First-principles data

HSE06 gives the neutral oxygen vacancy in K3ReC4N4O2 (P-1) (28-atom cell) a mean outward NN displacement Δr around the defect of 0.499 Å and a displacement d_max of the most displaced host atom of 1.413 Å.
r2SCAN gives a neutral magnesium-on-lithium antisite in LiMgPtSb (F-43m) (32-atom cell) a mean outward NN displacement Δr around the defect of 0.051 Å and a displacement d_max of the most displaced host atom of 0.287 Å.
r2SCAN predicts that the neutral barium vacancy (site 2 of 2) in Ba3ScPb2O9 (P-3m1) (30-atom cell) has a mean outward NN displacement Δr around the defect of 0.082 Å and a displacement d_max of the most displaced host atom of 0.174 Å.
r2SCAN gives a neutral Ta vacancy (3-fold site) in Ta3Mo3Al2C4 (P-3m1) (48-atom cell) a mean outward NN displacement Δr around the defect of 0.004 Å.